DFT results

r2SCAN on rescaled PBEsol geometries gives a free-standing 1.2 nm thick (110) film of CoAl (Pm-3m) (6 atomic layers, with 8.9 F atoms/nm² adsorbed in an ordered layer on the top face, 300 K, current along [1-10]) (remark: not checked against measurements) a G_ball/W of 5.52 G₀/nm, a specific ballistic conductance G_b/A of 0.358 ×10¹⁵ S/m², a bulk-normalized ballistic conductance per area of 0.943, a conductivity ratio σ/σ_bulk assuming equal, constant relaxation times of 0.577 and a G_bal/G_bal,clean along the same crystal direction of 0.842.
DFT-r2SCAN predicts that magnesium at the zirconium position (MgZr) in monoclinic zirconia (charge -2, atom: Zr with 7 O at 1.98 to 2.33 Å, 3.8 Å from the defect) has a ground-state Bader charge of Zr of 2.63 e and a Bader charge difference Δq of Zr (defective minus pristine crystal) of -0.03 e.
rev-vdW-DF2 with HSE06 band edges predicts that silicon at the hafnium position (SiHf) in 1T-hafnium disulfide (Δμ_i = 0 for all elements, relative to the elemental phases) (remark: not checked against measurements) has a formation energy for E_F in the middle of the band gap of 3.93 eV and a most stable charge state with the Fermi level at midgap of 0.00 e.
HISS predicts that a peroxide O-O bond arising from self-trapping of holes (net charge +2) in InGaZnO4 glass cooled at 3 K ps⁻¹ (on atoms within a few Å of an O site at the top of the valence band, originally bonded to Ga at 1.86 Å, Zn at 2.01 Å, Ga at 2.08 Å, Zn at 2.16 Å) (remark: a learned potential made the glass; not checked against measurements, and a related check on crystals missed; a single hole may be bound too weakly; one site in one model; includes a lasting rearrangement of the glass) has a defect correlation energy U_eff of -0.17 eV.
scalar-relativistic r2SCAN gives the Ar + Cr system (two neutral atoms in free space) (different orbitals for different spins, lowest state found) an excess of α over β electrons at an interatomic distance of 1.1 Å of 4, an excess of α over β electrons at an interatomic distance of 1.2 Å of 4, an excess of α over β electrons at an interatomic distance of 1.3 Å of 4, an excess of α over β electrons at an interatomic distance of 1.4 Å of 4, an excess of α over β electrons at an interatomic distance of 1.5 Å of 4 and an excess of α over β electrons at an interatomic distance of 1.6 Å of 4.
B3LYP-D4/C-PCM gives the first transition state in the aqueous cleavage of the Si-O bond of Si(OH)2F-OH by HF (3 further explicit waters, etchant at 1 mol/L, associative path; at this point: Si-F forms and 2 H transfers) a Si–O distance to the leaving group of 1.651 angstrom, a modulus of the imaginary frequency ω_i of 188 cm⁻¹, a Si-F distance (forming bond) of 2.266 angstrom and a bond angle between the attacking and departing groups of 82 °.
r2SCAN+rVV10 predicts that polar orthorhombic (Pca21) Hf0.75Zr0.25O2 with Ga on 6.25% of the cation sites and compensating vacancies on 1.56% of the O sites (stress-free, one quasi-random Hf23Zr7Ga2O63 cell) has a crystal volume per cation-sublattice site of 33.15 Å3 and an average polar distortion amplitude per anion, measured from the fluorite positions of 0.251 angstrom.
B2GP-PLYP-D3(BJ)//ωB97X-D3(BJ) predicts that the gas-phase dissociative electron attachment e⁻ + CuCp(C2H4) → Cu(C2H4)⁻ (as loosely held pieces) + Cp (remark: not checked against measurements) has an E_th (thermochemical, 0 K) of 3.08 eV.
rev-vdW-DF2 gives the decomposition of surface-bound CH3OH to surface-bound CH2OH and H on Mo(110) with 6.2 coadsorbed Br atoms per nm² (supercell area of 1.12 nm²) (remark: this method missed its lab check on clean surfaces' barriers; any barrier to entering the layer is left out) an apparent activation barrier, referenced to the gas-phase reactant of 0.20 eV.
one-shot HSE06 on r2SCAN+rVV10 orbitals and geometries gives a free-standing (-111) film of 6 cation layers cut from monoclinic (P21/c) HfO2 (2×1 cell, bare, doped with 2 Al for Hf and 1 O vacancy per 87 Å² cell, dopants in the outermost cation layer) (remark: not checked against measurements) a reaction energy for Al doping from corundum with monoclinic HfO2 as the by-product of 0.713 eV per Al.
r2SCAN+rVV10 on rescaled rev-vdW-DF2 geometries predicts that outward diffusion of N at the Al-terminated θ-CuAl2(001) surface (the most weakly bound atom of an adsorbed layer of 9.6 N atoms/nm² (7 per cell), with the others left on the surface, from its most stable site 2.15 to 4.3 Å deep to that up to 2.15 Å deep) (remark: not checked against measurements; the layer reconstructs the surface, and other reconstructions may be lower; a whole plane shifted sideways, so it may depend on the slab's size; metastable, as a structure with another adatom moved lies lower; a lower minimum on the inner side makes the barrier from there higher; the saddle leads to a state with another adatom moved) has an E_a (overall, without ZPE) of 1.24 eV.
r2SCAN+rVV10 gives the reaction HfI4 → HfI3* + I* at a full inhibitor layer of aniline (bound by aniline → C6H6N* + ½ H2; 1.9 per nm²), less one molecule per cell, on clean Ru(0001) (surface cell area 1.57 nm²) (remark: other bonds change too) a Hf–I distance between the reacting atoms in the transition state of 3.29 angstrom and an I–Ru distance between the reacting atoms in the transition state of 2.74 angstrom.
r2SCAN+rVV10 gives wurtzite GaN doped with 8.33% Y on the cation sites ((0001) thin film under 0% biaxial strain, one quasirandom Ga44Y4N48 supercell) a theoretical density of 6.013 g/cm³, an effective polar optical phonon frequency in the plane normal to c of 536 cm⁻¹ and an effective polar optical phonon frequency parallel to the c axis of 495 cm⁻¹.
transition-state theory on rev-vdW-DF2//r2SCAN+rVV10 gives the reaction [S]* + Mo(MeCp)(CO)2(NO) → [S]Mo(MeCp)(CO)(NO)* + CO (Mo(MeCp)(CO)2(NO) = dicarbonyl(methylcyclopentadienyl)(nitrosyl)molybdenum) at a full inhibitor layer of butanethiol (bound by BuSH → C4H9* + S* + ½ H2; 2.7 per nm²) on clean W(110) (1.48 nm² periodic slab, gas held at 10 Pa) (remark: not checked against measurements; with estimated vibrations) a log10(k/s⁻¹) from the adsorbed state at 250 °C of -6.1.
DFT-r2SCAN gives a Ga atom (bonded to 4 O; 3.01 Å from the defect) at interstitial H (charge +1; as a hydroxyl; nearest metals In at 2.6 Å, In at 2.7 Å, In at 2.8 Å, Ga at 3.0 Å and In at 3.2 Å) in a-InGaZnO (In:Ga:Zn = 10:1:1) (remark: such values missed their lab check; a learned potential made the glass) a ⁷¹Ga C_Q of 15.9 MHz and an asymmetry η_Q of the quadrupole coupling tensor of 0.81.
In experiments on Si (diamond, Fd-3m), the work function is 5 eV (single crystal, (100) face, clean 2x1 reconstructed surface, mean value, shifts about 0.15 eV with strong doping). DFT-r2SCAN predicts that the (100) surface of Si (Fd-3m) (19.0 Å slab, relaxed in the 1×1 cell, cut between atomic planes 1.36 Å apart) has a vacuum work function of 5.19 eV.
r2SCAN+rVV10 + transition-state theory with a kT/h prefactor gives a Si dangling bond (backed by two C and one N) near the interface of nitrided SiO2 on 4H-SiC(11-20) (0.6 Å into the 4H-SiC from interface 1, total charge 0, reaction: Si• + HF → Si-F + H) (remark: one path at one site in one model; the products have a lower arrangement; not checked against measurements) a log10 k_r (s⁻¹, ZPE-corrected, T = 125 °C) of -1.3 and a log10 k_r (s⁻¹, ZPE-corrected, T = 400 °C) of 4.7.
r2SCAN (VASP) predicts that nitrogen interstitial at an intrinsic-type stacking fault with (111) fault plane in gold (Au) (Fm-3m) has a QTAIM charge of N at the energetically most favorable site in the fault of -0.7 e, a d_min(N–Au) at the minimum-energy site in the fault of 2.070 angstrom, a nitrogen Bader net charge away from the fault (bulk-like site) of -0.7 e, a minimum N–Au distance far from the fault plane of 2.071 angstrom and a relaxation volume far from the fault of 13.8 Å3.
ωB97M-V//ωB97X-D3(BJ) predicts that the gas-phase conversion of Ga(C2H5)3 to Ga(C2H5)2(SiH3) via silylation by Si2H6 with release of SiH3CH2CH3 has a κ_Eckart (highest TS, 100 °C) of 1, a κ_Eckart (highest TS, 200 °C) of 1, a κ_Eckart (highest TS, 300 °C) of 1 and a κ_Eckart (highest TS, 400 °C) of 1.
r2SCAN+rVV10 predicts that the reaction Si-H + H2O → Si-OH + H2 of one molecule with one Si-H bond in amorphous SiCN:H with a hydrogen content of 21 at.% (simulation cell Si46N32C26H28) (at one 1.49 Å bond picked as typical, with the attacked Si bonded to 1 H, 1 N and 2 C, and the leaving H to 1 Si, before the molecule comes) (remark: the glass is a bond-switching model) has a Bader effective charge of the Si being attacked of 2.78 e and a Bader charge of the leaving hydrogen of -0.68 e.
collision-limit rate theory on r2SCAN-D4//ωB97X-D3(BJ) gives the homogeneous gas reaction in which Ga(CH3)3 and Al(CH3)2Cl swap ligands to yield Ga(CH3)2Cl and Al(CH3)3 (remark: not checked against measurements; no saddle was found, and the real rate may be far lower) an upper-bound log₁₀[k_∞(100 °C)/(cm³ molec⁻¹ s⁻¹)] of -12.6, an upper-bound log₁₀[k_∞(200 °C)/(cm³ molec⁻¹ s⁻¹)] of -11.9, an upper-bound log₁₀[k_∞(300 °C)/(cm³ molec⁻¹ s⁻¹)] of -11.5 and an upper-bound log₁₀[k_∞(400 °C)/(cm³ molec⁻¹ s⁻¹)] of -11.1.
HSE06 on r2SCAN geometries predicts that an O atom (bonded to 3 In; 2.90 Å from the defect) at an O vacancy holding two H (charge +2; as one H on metal and a hydroxyl; the missing O was bonded to 1 In, 2 Ga and 1 Zn; nearest metals Ga at 1.7 Å, Ga at 2.2 Å, In at 2.4 Å, Zn at 2.5 Å and Zn at 3.6 Å) in amorphous In-Ga-Zn oxide (In:Ga:Zn = 1:2:1) (remark: such values missed their lab check; a learned potential made the glass) has a ¹⁷O quadrupole coupling C_Q (eQV_zz/h) of 5.83 MHz.
PBEsol ΔSCF on r2SCAN+rVV10 geometries predicts that a C atom (in C2H4O; bonded to H, O and C, and to N of the surface) of reacted MeCHO (inserted into a surface Si-N bond) on a-Si3N4 with 4.3 NH2/nm² and 4.3 NH/nm² (adsorbed at a surface density of 0.86 × 10¹⁴ per cm²) (remark: not checked against measurements; one small patch, and a learned potential made the glass; the surface is metastable, as it has a lower form; other products may be lower) has a core-level C 1s binding-energy shift (relative to C bonded to H, O and C in gaseous MeCHO) of -2.97 eV.
DFT-HSE06 predicts that interstitial hydrogen near the interface between amorphous HfO2 and the underlying amorphous InGaZnO4 (host a-HfO2, depth from interface 1: 0.3 Å, bonded neighbors: 1 O at q = +1, 1 In and 1 Zn at q = -1) (remark: one site in one model; one charge is only metastable; this method missed its lab check) has a (+1/0) charge transition level above the VBM of amorphous InGaZnO4 of 6.14 eV, a (+1/0) charge transition level below the CBM of amorphous InGaZnO4 of -3.52 eV, a (+1/0) charge transition level above the VBM of amorphous HfO2 of 5.87 eV and a (+1/0) charge transition level below the CBM of amorphous HfO2 of -0.31 eV.
ωB97M-V//ωB97X-D3(BJ) gives gaseous Li(O2CH) (name: (formato)lithium) (remark: not checked against measurements; more diffuse functions might bind the anion more) an adiabatic electron affinity (AEA) of 0.04 eV and an E(neutral) − E(anion) at the anion's equilibrium geometry of 0.05 eV.
transition-state theory on HSE06-D3(BJ)//r2SCAN+rVV10 (no better than guessing on published processes) predicts that the initial uptake of bis(ethylcyclopentadienyl)ruthenium after the inhibitor (dimethylamino)trimethylsilane (100 Pa; a full layer wherever it stays) on Cu2O(100) (native Cu oxide model, 5.6 bridging OH/nm²) vs. methylated a-SiO2 (SiOCH model, 2.8 Si-CH3/nm² and 1.4 OH/nm²) (10 Pa precursor partial pressure) (remark: r2SCAN+rVV10 missed its lab check on sticking probabilities; first steps on ideal surfaces, not a film's selectivity; one patch of a glass that a learned potential made; the slab may have a lower form; this approach missed its lab check on selectivity; uptake on oxidised Cu is rough) has a log10 of the uptake rate on oxidised Cu over that on SiOCH at 150 °C of -10.0, a log10 of the uptake rate on oxidised Cu over that on SiOCH at 250 °C of -8.2 and a log10 of the uptake rate on oxidised Cu over that on SiOCH at 350 °C of -6.6.
r2SCAN on r2SCAN+rVV10 geometries gives reacted Cl2 (split into 2 × Cl (on Co)) on clean Co(0001) (adsorbed at a surface density of 1.19 × 10¹⁴ per cm²) (remark: other products may be lower) a work function with the adsorbate present of 5.00 eV.
PBEsol + Boltzmann transport with a constant mean free path predicts that yttrium tritelluride (YTe3) (Cmcm) (r2SCAN cell and atomic positions, with b > c > a) (remark: not checked against measurements; without dispersion, so weakly bound layers or chains may lie too far apart) has a transverse ordinary magnetoresistance Δρ/ρ_0 (three-axis mean, B × mean free path = 100 T·nm) of 1.4 %, a transverse ordinary magnetoresistance Δρ/ρ_0 (three-axis mean, B × mean free path = 1000 T·nm) of 80 %, a longitudinal orbital magnetoresistance Δρ/ρ at Bℓ = 100 T nm, averaged over three axes of 0.81 % and a longitudinal orbital magnetoresistance Δρ/ρ at Bℓ = 1000 T nm, averaged over three axes of 16 %.
RPBE//rev-vdW-DF2 gives the surface reaction NO(ads) → N(ads) + O(ads) on Al/Sc-terminated Al3Sc(111) a transition-state energy relative to the adsorbed reactant of 0.35 eV.
DFT-r2SCAN predicts that V_O near the SiO2/Si0.75Ge0.25(001) interface, Si0.75Ge0.25 strained to Si (5.7 Å into the amorphous SiO2 from interface 1, total charge 0, reaction: Si-Si + H2O → Si-OH + H-Si) (remark: one path at one site in one model; only H's modes are counted, with one too many at the saddle; not checked against measurements) has a vibrational zero-point term in the forward activation barrier for ¹H of -0.062 eV, a change in forward barrier height due to zero-point energy, deuterated of -0.044 eV, a ΔZPE of the reverse barrier with hydrogen of -0.003 eV, a change in reverse barrier height due to zero-point energy, D case of -0.002 eV, a ZPE correction to the reaction energy (H) of -0.059 eV and a zero-point energy contribution to ΔE of reaction, with deuterium of -0.042 eV.
ωB97X-D3(BJ) predicts that the gas-phase reaction Ru(EtCp)2 + Si(OH)(NH2)3 → Ru(OSi(NH2)3)(EtCp) + EtCpH (second reactant: a molecular model of a silanol on nitride; surface modeled: silicon nitride; EtCpH: 1-ethylcyclopentadiene) (remark: the new group bends back onto the metal, which a surface may not allow) has a length of the newly formed Ru–O bond in the first product of 2.02 angstrom, a first-product Mayer bond order for the newly created Ru–O bond of 0.55 and a q_Hirshfeld(Ru) in product 1 of 0.34 e.
r2SCAN+rVV10 predicts that SiMe2(NMe2)2 adsorbed on a free monolayer of MoS2, with one top S in 16 missing (molecular adsorption, coverage 0.72 nm⁻²) has a Q_Bader(adsorbate), net of 0.03 e and an adsorption-induced vacuum level shift of -0.30 eV.